Calculated properties

With r2SCAN with spin–orbit coupling, we obtain for CB electrons in HfNbP3O12 in R3c a S (600 K, doping 1e+18 cm⁻³) of -757 uV/K, a S (600 K, doping 1e+19 cm⁻³) of -559 uV/K, a S (600 K, doping 1e+20 cm⁻³) of -360 uV/K and a S (600 K, doping 1e+21 cm⁻³) of -156 uV/K. Calculations on CB electrons in diaspore (aluminium oxide hydroxide) in Pnma with HSE06 with spin–orbit coupling yield a S (600 K, doping 1e+18 cm⁻³) of -466 uV/K, a S (600 K, doping 1e+19 cm⁻³) of -271 uV/K and a S (600 K, doping 1e+20 cm⁻³) of -104 uV/K.